Calculated properties

| compound | symmetry | theory | result |
|---|---|---|---|
| C₆H₂₀CoN₂O₁₂ | P1̄, triclinic | r²SCAN+U+rVV10 shifted to the HSE06 gap | absorption threshold for vertical transitions at α = 1 μm⁻¹ 5.54 eV; calculated absorption edge offset above Eg 0.70 eV; absorption threshold for vertical transitions at α = 10 μm⁻¹ 6.59 eV; absorption coefficient at 589 nm from direct transitions 0.00 per μm; theoretical maximum power conversion efficiency of a 0.5 μm thick solar cell from direct absorption 0.0 % |
| Cu₃MgSc₂ | P3̄m1, trigonal | DFT-r2SCAN | (ρλ)_max (worst transport axis) 13.9 ×10⁻¹⁶ Ω m² |
| Sc2Ti3Co2 | C2/m | DFT-r2SCAN | distance between the nearest titanium and cobalt atoms 2.40 Å; distance between the nearest scandium and cobalt atoms 2.69 Å |
| BiAuAg | P4/nmm, tetragonal | DFT-r2SCAN | modulus of elasticity in shear 17.8 GPa; tensile modulus 50.1 GPa; Poisson's coefficient ν 0.40; theoretical density 12.9 g/cm3; bulk modulus (K) 87.0 GPa; elastic anisotropy (universal index) 0.70 |